First-principles data

Compound  Case  Method  Remark  C_Q (e²qQ/h) of ¹⁷O [MHz]
amorphous InGaZnO₄ quenched at 3 K/ps  O atom (bonded to 2 In and 1 Zn; to 2 In and 2 Zn without the defect; 2.47 Å from the defect) at an O vacancy (charge +2; the missing O was bonded to 3 In; nearest metals In at 1.9 Å, In at 2.3 Å, In at 2.3 Å, Ga at 3.0 Å and Ga at 3.5 Å)  LAK on r2SCAN geometries  such values missed their lab check; a learned potential made the glass  5.51